First-principles data

H–Si(100)(2×1) with one Si–H bond per dimer atom, band of the symmetric C-H stretch of CH3 bonded to N (one mode per cell) at the reacting site after the step Si-H* + Hf(NEtMe)4 → Si-NEtMe* + HfH(NEtMe)3, 1.2 nm² surface cell / rev-vdW-DF2 (remark: the product may have lower forms) / harmonic frequency: 2866 cm-1
α-cristobalite SiO₂(101) surface with 4.9 single silanol groups per nm², band of the O-H stretch of weakly hydrogen-bonded OH bonded to Si (the lower in wavenumber of 2 such; one mode per cell) at the reacting site before the step O-HfCl3* + NH3 → O-HfCl2(NH2)* + HCl (earlier: HfCl4 binds at O-H and loses Cl as HCl), 1.6 nm² surface cell / rev-vdW-DF2 (remark: such values missed their lab check in r2SCAN+rVV10) / harmonic frequency: 3487 cm-1